{"compound": "anti-Th3P4-type Gd₄Sb₃", "system": "point defect Sr_Gd, 1 out of 16", "method": "r2SCAN", "density of states within about 0.4 eV of the Fermi energy [states/eV per atom]": 0.389, "DOS spin polarization near EF [%]": 59.43, "total spin magnetic moment of the cell [μ_B]": 116, "maximum local spin moment [μ_B]": 7.065}
{"compound": "HfTi₉Ge₆", "space_group": "P312, #149", "system": "neutral point defect Va_Ti (site 4 of 4), supercell size: 32 atoms", "method": "r²SCAN+SOC", "density of states within about 0.4 eV of the Fermi energy [states/eV per atom]": 0.697}
{"compound": "Cd₂Zn₃S₄Se", "space_group": "I4̄m2, #119", "method": "HSE06", "calculated minimum direct energy gap [eV]": 2.518}
{"compound": "Cd3ZnS4", "space_group": "Cc", "system": "neutral S vacancy (site 2 of 4), 32-atom cell, from the pure elements", "method": "MACE-MPA-0 (machine-learned potential)", "E_f [eV]": 2.63}